| formula | symmetry | case | functional | IP [eV] |
|---|---|---|---|---|
| K2HgO2 | I4/mmm, tetragonal | (110) surface plane, K2HgO2 termination above K2HgO2, from the bulk band edges | r2SCAN meta-GGA | 4.32 |
| Sb2O5 | C2/c, monoclinic | (100) surface plane, O termination above Sb, from the bulk band edges | r2SCAN meta-GGA | 8.06 |
| CuAuSeS3 | P2_1/m, monoclinic | (10-1) surface plane, Se termination above 2 S, from the bulk band edges | HSE06 hybrid DFT | 6.00 |
| Ba3O2S | P-3m1, trigonal | (10-12) surface plane, Ba termination above O, from the bulk band edges | r2SCAN meta-GGA | 3.86 |
| La4Ga6O15 | Ima2, orthorhombic | (110) surface plane, half a layer of Ga termination above O, from the bulk band edges | r2SCAN meta-GGA | 6.28 |
| Na2Zn(OH)4 | P21/c | (001) surface, ending in H (out of OH) over O, H, Na, O (out of OH) and Zn, from the bulk band edges | HSE06 hybrid DFT | 6.29 |
| MgCd3Te4 | P-43m, cubic | (210) surface plane, Cd (out of MgCd) termination above half a layer of Te, half a layer of Cd and 2 Te, from the bulk band edges | HSE06 hybrid DFT | 5.68 |
| CuGeO3 | R-3, rhombohedral | (10-11) surface plane, Cu termination above 2 O, from the bulk band edges | HSE06 hybrid DFT | 7.75 |
| BiScTeO6 | P-31c, trigonal | (10-10) surface plane, Sc (out of ScTe) termination above 2 O, 2 O, Te (out of ScTe) and 2 O, from the bulk band edges | HSE06 hybrid DFT | 6.18 |
| Ta2O5 | C2/m, monoclinic | (311) surface plane, half a layer of O termination above Ta, half a layer of O and O, from the bulk band edges | r2SCAN meta-GGA | 9.10 |
| Tl2Te3 | C2/c, monoclinic | (100) surface plane, half a layer of Te termination above Tl, from the bulk band edges | HSE06 hybrid DFT | 4.76 |
| Al2BiSb | I-42d | (001) surface, ending in half a plane of Al over BiSb, from the bulk band edges | HSE06 hybrid DFT | 4.98 |